Calculated properties

formula & space group & case & method & remark & N(E) within ~0.4 eV of E$_{F}$ [states/eV per atom] \\
\hline
Fe1 Li1 P1 & P4/nmm, #129 & - & PBEsol & doubtful & 0.484 \\
Cd1 Se1 Sn3 Te3 & Pmmm, #47 & - & PW91 & - & 0.180 \\
C3 Ge1 Si2 & Cm, #8 & neutral silicon vacancy defect (site 3 of 4), 36-atom host supercell & GFN1-xTB (tight binding) & - & 0.300 \\
As3 Sn4 & R-3m, #166 & - & PBE & - & 0.350 \\